Compound  Symmetry  Theory  Result
AgPuH2Cl8  P-1  r2SCAN+rVV10  μ_Ag -0.34 μB; μ_Pu 3.81 μB
Sc12RuIn3  P4/mmm, #123  r2SCAN  normalized volume derivative of the magnetic moment, (V/M)(dM/dV) 0.00; bulk modulus (K) 69.3 GPa
Ca3PtCu  Pmmn  r2SCAN  DOS at the Fermi level (SOC included) 0.50 per eV per atom; E_coh (SOC) 3.52 eV per atom
Fr2AmF7  C2/c, #15  r2SCAN  cell volume per atom 18.8 Å3/atom